Ta3WB3 in R3m, under 12 GPa pressure | DFT-r2SCAN | lattice parameter along the a axis 3.166 Å | unit-cell parameter c 29.84 Å | density ρ 14.60 g cm⁻³ | average nearest-neighbor distance 2.204 Å | smallest first-neighbour distance of boron 2.178 Å | largest B–ligand distance in the first coordination shell 2.451 Å
γ′-Ni3Al in Pm-3m, -0.8% uniaxial strain along [111] | DFT-PBEsol | lattice parameter along the a axis 3.514 Å | density ρ 7.773 g cm⁻³ | average nearest-neighbor distance 2.477 Å | smallest first-neighbour distance of nickel 2.477 Å | largest Ni–ligand distance in the first coordination shell 2.493 Å | ⟨ε⊥⟩ 0.174 %; vs experiment: unstrained Ni3Al (L12, Pm-3m): a = 3.56 Å (no ternary addition), density 7.4 g/cm³